DFT results

Calculations on a Ga atom (neighbours O at 1.80, 1.85, 1.87 and 1.99 Å; nearest metal Zn at 2.86 Å; 2.53 Å from the defect) at an O vacancy (charge +2; the missing O was bonded to 1 In, 1 Ga and 1 Zn; nearest metals In at 1.8 Å, Zn at 2.1 Å, Ga at 2.5 Å, Zn at 2.8 Å and Zn at 3.1 Å) in reduced-density amorphous InGaZnO<sub>4</sub> (ρ = 5.24 g cm⁻³) with LAK ΔSCF on r²SCAN geometries (remark: not checked against measurements; a learned potential made the glass; includes a lasting rearrangement of the glass; without the cell's charged background, about 0.2 eV higher per unit of positive charge) yield a core-electron binding energy shift ΔCEBE of Ga 2p from the Ga mean in the defect-free film of 0.52 eV.